Within r2SCAN meta-GGA, alpha-WB (I41/amd) is found to have a ΔE$_f$ of -0.38 eV per atom. As measured, WB (I41/amd) has a formation enthalpy of -63 kJ/mol (α, tetragonal Bg α-MoB-type, 298 K).